DFT results

MnGaAl (P42/mmc), neutral Mn-on-Ga antisite, 24-atom cell
functional: PBEsol+DMFT
maximum dynamically screened moment of a d shell in the paramagnetic state: 3.539 μ_B
maximum short-time (τ = 0) d-shell moment: 3.691 μ_B

TaRuCoGa (F-43m)
functional: PBEsol+DMFT
maximum dynamically screened moment of a d shell in the paramagnetic state: 0.577 μ_B
maximum short-time (τ = 0) d-shell moment: 1.494 μ_B

K4RhO5 (I4), Fe substituting for Rh, 1 in 4
functional: PBEsol+DMFT
maximum dynamically screened moment of a d shell in the paramagnetic state: 2.440 μ_B
maximum short-time (τ = 0) d-shell moment: 2.780 μ_B

TiV2Sn (P42/mmc)
functional: PBEsol+DMFT
maximum dynamically screened moment of a d shell in the paramagnetic state: 0.603 μ_B
maximum short-time (τ = 0) d-shell moment: 2.026 μ_B